{"formula": "NbPd₂Ti₃", "sg": "P4/mmm, no. 123", "xc": "PBEsol+DMFT", "maximum dynamically screened moment of a d shell in the paramagnetic state [Bohr magnetons]": 0.376, "highest instantaneous on-site magnetic moment of the d electrons [Bohr magnetons]": 1.768, "mass enhancement factor": 1.225}
{"formula": "Ag₅Rh", "sg": "P4/mmm, no. 123", "xc": "PBEsol+DMFT", "maximum dynamically screened moment of a d shell in the paramagnetic state [Bohr magnetons]": 0.357, "highest instantaneous on-site magnetic moment of the d electrons [Bohr magnetons]": 1.251, "mass enhancement factor": 1.359}
{"formula": "α-molybdenum(IV) telluride", "case": "under +3.6% shear between [112̄0] and [0001]", "xc": "PBEsol+DMFT", "maximum dynamically screened moment of a d shell in the paramagnetic state [Bohr magnetons]": 0.012, "highest instantaneous on-site magnetic moment of the d electrons [Bohr magnetons]": 1.786}
{"formula": "β-niobium subnitride", "sg": "P3̄1m, no. 162", "xc": "PBEsol+DMFT", "maximum dynamically screened moment of a d shell in the paramagnetic state [Bohr magnetons]": 0.026, "highest instantaneous on-site magnetic moment of the d electrons [Bohr magnetons]": 1.677, "mass enhancement factor": 1.099}
{"formula": "CaIrMnSi₂", "sg": "I4̄m2, no. 119", "xc": "PBEsol+DMFT", "maximum dynamically screened moment of a d shell in the paramagnetic state [Bohr magnetons]": 2.482, "highest instantaneous on-site magnetic moment of the d electrons [Bohr magnetons]": 2.897}
{"formula": "Co₄IrSc", "sg": "F4̄3m, no. 216", "xc": "PBEsol+DMFT", "maximum dynamically screened moment of a d shell in the paramagnetic state [Bohr magnetons]": 0.767, "highest instantaneous on-site magnetic moment of the d electrons [Bohr magnetons]": 1.597, "mass enhancement factor": 2.014}
{"formula": "C₄MoNbTi₂", "sg": "P4mm, no. 99", "xc": "PBEsol+DMFT", "maximum dynamically screened moment of a d shell in the paramagnetic state [Bohr magnetons]": 0.128, "highest instantaneous on-site magnetic moment of the d electrons [Bohr magnetons]": 1.730, "mass enhancement factor": 1.083}
{"formula": "In₃Rh₂", "sg": "P3̄m1, no. 164", "case": "uniaxial [0001] strain of -1.6%", "xc": "PBEsol+DMFT", "maximum dynamically screened moment of a d shell in the paramagnetic state [Bohr magnetons]": 0.069, "highest instantaneous on-site magnetic moment of the d electrons [Bohr magnetons]": 1.130, "mass enhancement factor": 1.080}
{"formula": "TiVB4", "sg": "P6/mmm", "xc": "PBEsol+DMFT", "maximum dynamically screened moment of a d shell in the paramagnetic state [Bohr magnetons]": 0.132, "highest instantaneous on-site magnetic moment of the d electrons [Bohr magnetons]": 1.772, "mass enhancement factor": 1.159}
{"formula": "L12 Co₃Ta", "case": "under biaxial strain of +1.5% in the (001) plane", "xc": "PBEsol+DMFT", "maximum dynamically screened moment of a d shell in the paramagnetic state [Bohr magnetons]": 0.267, "highest instantaneous on-site magnetic moment of the d electrons [Bohr magnetons]": 1.452, "mass enhancement factor": 1.506}
{"formula": "Zn7Rh", "sg": "Fm-3m", "xc": "PBEsol+DMFT", "maximum dynamically screened moment of a d shell in the paramagnetic state [Bohr magnetons]": 0.037, "highest instantaneous on-site magnetic moment of the d electrons [Bohr magnetons]": 0.998, "mass enhancement factor": 1.027}
{"formula": "Mn₂Sb₂Sr", "sg": "P3̄m1, no. 164", "case": "under biaxial strain of -2% in the (0001) plane", "xc": "PBEsol+DMFT", "remark": "not the ground state", "maximum dynamically screened moment of a d shell in the paramagnetic state [Bohr magnetons]": 3.576, "highest instantaneous on-site magnetic moment of the d electrons [Bohr magnetons]": 3.714}
{"formula": "Cu₄Sc₃Ti", "sg": "P4/mmm, no. 123", "xc": "PBEsol+DMFT", "maximum dynamically screened moment of a d shell in the paramagnetic state [Bohr magnetons]": 0.555, "highest instantaneous on-site magnetic moment of the d electrons [Bohr magnetons]": 1.728, "mass enhancement factor": 1.252}
{"formula": "B2 CoHf", "xc": "PBEsol+DMFT", "maximum dynamically screened moment of a d shell in the paramagnetic state [Bohr magnetons]": 0.498, "highest instantaneous on-site magnetic moment of the d electrons [Bohr magnetons]": 1.495, "mass enhancement factor": 1.738}
{"formula": "AgCu₄Ti", "sg": "F4̄3m, no. 216", "xc": "PBEsol+DMFT", "maximum dynamically screened moment of a d shell in the paramagnetic state [Bohr magnetons]": 0.303, "highest instantaneous on-site magnetic moment of the d electrons [Bohr magnetons]": 1.714, "mass enhancement factor": 1.150}
{"formula": "Co₂Mg₂Y", "sg": "I4/mmm, no. 139", "xc": "PBEsol+DMFT", "maximum dynamically screened moment of a d shell in the paramagnetic state [Bohr magnetons]": 0.679, "highest instantaneous on-site magnetic moment of the d electrons [Bohr magnetons]": 1.469, "mass enhancement factor": 2.489}
{"formula": "C₆CrSi₂W₃", "sg": "P3m1, no. 156", "xc": "PBEsol+DMFT", "maximum dynamically screened moment of a d shell in the paramagnetic state [Bohr magnetons]": 1.497, "highest instantaneous on-site magnetic moment of the d electrons [Bohr magnetons]": 2.350}
{"formula": "CoFeMn₆Ni₄", "sg": "I4/mmm, no. 139", "xc": "PBEsol+DMFT", "maximum dynamically screened moment of a d shell in the paramagnetic state [Bohr magnetons]": 3.514, "highest instantaneous on-site magnetic moment of the d electrons [Bohr magnetons]": 3.673}
{"formula": "TiVRu2Si4", "sg": "P4/mmm", "case": "on the lattice of TiVNi2Si4", "xc": "PBEsol+DMFT", "maximum dynamically screened moment of a d shell in the paramagnetic state [Bohr magnetons]": 0.582, "highest instantaneous on-site magnetic moment of the d electrons [Bohr magnetons]": 1.905, "mass enhancement factor": 1.389}
{"formula": "nickel(II) perrhenate (NiRe₂O₈)", "sg": "P3̄m1, no. 164", "case": "under biaxial strain of +1% in the (0001) plane", "xc": "PBEsol+DMFT", "maximum dynamically screened moment of a d shell in the paramagnetic state [Bohr magnetons]": 1.819, "highest instantaneous on-site magnetic moment of the d electrons [Bohr magnetons]": 1.881}
{"formula": "NbP₃VW", "sg": "R3, no. 146", "xc": "PBEsol+DMFT", "maximum dynamically screened moment of a d shell in the paramagnetic state [Bohr magnetons]": 0.207, "highest instantaneous on-site magnetic moment of the d electrons [Bohr magnetons]": 1.849, "mass enhancement factor": 1.152}
{"formula": "ordered Zr₀.₅Ti₀.₅S₂Br₂", "sg": "C2, no. 5", "xc": "PBEsol+DMFT", "maximum dynamically screened moment of a d shell in the paramagnetic state [Bohr magnetons]": 0.040, "highest instantaneous on-site magnetic moment of the d electrons [Bohr magnetons]": 1.411}
{"formula": "V6CN2", "sg": "P312", "xc": "PBEsol+DMFT", "maximum dynamically screened moment of a d shell in the paramagnetic state [Bohr magnetons]": 0.116, "highest instantaneous on-site magnetic moment of the d electrons [Bohr magnetons]": 1.803, "mass enhancement factor": 1.274}
{"formula": "Ti5S4", "sg": "I4/m", "xc": "PBEsol+DMFT", "maximum dynamically screened moment of a d shell in the paramagnetic state [Bohr magnetons]": 0.211, "highest instantaneous on-site magnetic moment of the d electrons [Bohr magnetons]": 1.625, "mass enhancement factor": 1.246}